Crystal & System & Method & Remark & Result \\
\hline
2H-MoTe2 (P63/mmc) with N on 2.08% of the Te sites (5.4×10²⁰ cm⁻³) & bulk layered crystal, periodic array of neutral dopants, at the undoped r2SCAN+rVV10 lattice, no spin-orbit coupling & TASK on r²SCAN+rVV10 geometries & not checked against measurements; its carriers are neither clearly free nor bound & doping-induced conduction band edge shift (aligned at the host cores) 0.061 eV; remaining spectral weight at the bottom of the conduction band 86 %; CBM weight on N 0.1 %; conduction band edge spin splitting (minority minus majority) 0.024 eV \\
BP (F-43m) with Cd on 3.12% of the B sites (1.3×10²¹ cm⁻³) & periodic array of neutral dopants, at the undoped r2SCAN lattice, no spin-orbit coupling & TASK on r²SCAN geometries & not checked against measurements; its carriers are neither clearly free nor bound & doping-induced conduction band edge shift (aligned at the host cores) 0.087 eV; remaining spectral weight at the bottom of the conduction band 93 %; CBM weight on Cd 2.0 % \\
2H-MoS2 (P63/mmc) with Si on 2.08% of the S sites (7.7×10²⁰ cm⁻³) & bulk layered crystal, periodic array of neutral dopants, at the undoped r2SCAN+rVV10 lattice, no spin-orbit coupling & LAK on r²SCAN+rVV10 geometries & not checked against measurements & doping-induced conduction band edge shift (aligned at the host cores) 0.015 eV; remaining spectral weight at the bottom of the conduction band 95 %; CBM weight on Si 0.1 % \\
hexagonal GaN (P63mc) with Ca substituting for 6.25% of the Ga atoms (2.7×10²¹ cm⁻³) & periodic array of neutral dopants, at the undoped r2SCAN lattice, no spin-orbit coupling & r²SCAN & not checked against measurements & doping-induced conduction band edge shift (aligned at the host cores) 0.127 eV; remaining spectral weight at the bottom of the conduction band 94 %; CBM weight on Ca 0.4 %; conduction band edge spin splitting (minority minus majority) 0.037 eV \\